First-principles data

- HfZr2SiC4 (P3m1): DD-r2SCANH calculated band gap Eg 1.39 eV
- Ca4Cd2SbAsBi2 (Cm): DFT-PBEsol heat of formation -0.78 eV per atom
- Cu2ZrCl6 (R-3): rVV10 (remark: doubtful) CBM effective mass 1.86 m_0
- CsPbGaCl6 (P312), in the CsPbInCl6 lattice: DFT-PBEsol ⟨ε∞⟩ 2.886, polarization-averaged long-wavelength refractive index 1.699, birefringence (ne − no) -0.194
- AuRhS2 (R-3m): DFT-PBEsol C13 104.4 GPa, C33 335.3 GPa, C44 20.41 GPa, Hill-averaged Poisson ratio 0.369, vL (polycrystal) 4.536 km s⁻¹, isotropic aggregate VS 2.067 km s⁻¹
- Hf2ZrSnSe8 (P3m1), +2.4% shear strain between [11-20] and [0001]: PET-OMat-S+D3(BJ) (machine-learned potential) strain energy per atom 0.621 meV/atom, τ 0.337 GPa
- Mn4BC (I422): DFT-PBEsol (remark: without LO-TO splitting) highest phonon wavenumber at q = 0 (without LO–TO splitting) 643 cm^-1
- MgFe2O3 (C2/m), pressure: 3 GPa: r2SCAN+rVV10 (remark: not the ground state) largest atomic spin magnetic moment 3.479 μB